Calculated properties

* TaMoC2 (P4/mmm): PET-OMat-S (machine-learned potential) lowest q = 0 optical phonon frequency ν<sub>opt</sub> (minus sign if imaginary) 71.46 cm-1